Sc4Cu2O in I4/mmm
functional: r2SCAN
bulk modulus: 97 GPa

cubic CsHgF3(110)/SnSe(100) (Pnma) stack
functional: r2SCAN+rVV10
work of separation: 0.589 J/m²
shortest distance across: 2.20 Å
interface dipole: 0.842 eV

P63/mmc Ti(0001) on Fd-3m C(100), fit 4
functional: r2SCAN+rVV10 with HSE06 band edges
remark: this method failed a lab check: a barrier's change between two metals on one substrate
electron barrier: 3.68 eV
hole barrier: 1.62 eV

P63/mmc Ru(10-11) on I41/amd ScPO4(110)
functional: r2SCAN+rVV10
remark: this method failed a lab check: work of separation
work of separation: 1.09 J/m²

2D heterostructure TeO2/HfNCl
functional: HSE06 with r2SCAN's spin-orbit shift
theoretical lower sheet's gap: 3.37 eV
theoretical upper sheet's gap: 3.67 eV

Fm-3m Al(110) on C2/m ZnV2O6(001)
functional: r2SCAN+rVV10
shortest distance across: 1.78 Å
interface dipole: -0.323 eV

rhombohedral CaPdF6(01-12)/hexagonal WSe2(0001) heterointerface
functional: r2SCAN+rVV10 with HSE06 band edges
valence offset (film less substrate): -3.67 eV
conduction offset (film less substrate): -0.654 eV

orthorhombic PtGe2(101)/cubic C(100) stack, coincidence cell 3
functional: r2SCAN+rVV10
shortest distance across: 1.95 Å